DFT results

## P3̅m1 HfS2 with N at 3.1×10²⁰ cm⁻³ on 1.04% of S sites, bulk layered crystal, periodic array of neutral dopants, at the undoped r2SCAN+rVV10 lattice
r²SCAN+rVV10 results
remark: not checked against measurements
mean linear eigenstrain of the cell: -0.208 %
relative c-axis expansion expected on cell optimization: -0.478 %
basal-plane strain upon cell relaxation: -0.072 %
relative change in lattice parameter per unit dopant concentration: -6.69 Å3
calculated lattice-strain contribution to the doping-induced band gap change: -0.027 eV

## hydroxylated α-cristobalite SiO2(101) (single silanols, 4.9 OH/nm²), C atom (bonded to 3 H and C; one of 9 alike) of intact adsorbed Al(tBu)3, coverage 0.61 per nm²
r²SCAN ΔSCF on r²SCAN+rVV10 geometries results
remark: not checked against measurements
core-level C 1s binding-energy shift (relative to C bonded to 3 H and C in gaseous Al(tBu)3, a mean over 9 such atoms): -0.84 eV
initial-state part of the C 1s shift (relative to C bonded to 3 H and C in gaseous Al(tBu)3, a mean over 9 such atoms): -0.11 eV
final-state (screening) part of the C 1s shift (relative to C bonded to 3 H and C in gaseous Al(tBu)3, a mean over 9 such atoms): -0.73 eV

## polar orthorhombic (Pca21) ZrO2, clamped to the polar phase's (101) plane at +1% biaxial strain, in its own lowest orientation
HSE06 on r²SCAN+rVV10 geometries results
remark: not checked against measurements
top of the occupied states relative to that of the polar orthorhombic Pca2_1 film, anion-aligned: -0.01 eV
lowest unoccupied level relative to that of the polar Pca21 film, aligned at the anions: -0.04 eV

## amorphous 10:1:1 indium-gallium-zinc oxide, O atom (of those within 4 Å) whose 1s level changes most at an O vacancy (charge +2)
LAK with a full core hole on r²SCAN geometries results
remark: such values missed their lab check; a learned potential made the glass; some sites aren't minima in HSE06; some sites include a lasting rearrangement of the glass
8-site average of the K-edge NEXAFS centroid shift for O bonded to 3 In and 1 Zn, with respect to the same atom in the defect-free cell: -0.36 eV
O K-edge XANES centre-of-gravity shift relative to the defect-free host at the same atom, averaged over the 10 sites coordinated by 4 In: -0.06 eV

## W(CO)6 adsorbed on fluorinated β-Ga2O3(010) with 2.9 terminal and 8.7 bridging F per nm², coverage 0.73 per nm², intact
rev-vdW-DF2//r²SCAN+rVV10 results
remark: not checked against measurements; the surface is metastable, as it has a lower form
E_ads (negative for stable adsorption): -0.74 eV

## ZB GaN containing 12.5% beryllium and 12.5% germanium (cation basis), stress-free, one quasi-random Ga36Be6Ge6N48 cell
LDA results
remark: not checked against measurements
energy relative to the wurtzite phase: -17.3 meV per formula unit

## orthorhombic-phase Hf0.5Zr0.5O2 with TiN(111) top and bottom electrodes, Zr atom (bonded to 5 O at 2.17 to 2.34 Å; bonded to the added O; 2.5 Å into the orthorhombic Hf0.5Zr0.5O2 from the electrode's outer plane that the polarization points towards) at interstitial O (1.4 Å outside the electrode's outer plane that the polarization points towards) in a stack
r2SCAN results
remark: one small model of the interface; the stack's own moments are left out
ground-state Bader charge of Zr: 1.50 e
electron gain on the core-hole atom in bands within about 1 eV of the Fermi level: 0.63

## cubic Sc2O3 (space group Ia-3, No. 206), germanium–vacancy complex (Ge_Sc–V_Sc), in the lowest form on its migration path
HSE06 results
remark: a rival form or path lies close; not checked against measurements
lowest principal elastic dipole moment at charge -2 and EF = Ev (positive sign: defect expands the lattice): -0.3 eV
median eigenvalue of Pij for q = -2 and EF = Ev (positive = lattice expansion): 1.2 eV
P_max(q = -2, EF = E_VBM), largest eigenvalue of the elastic dipole tensor (positive = expansion): 5.3 eV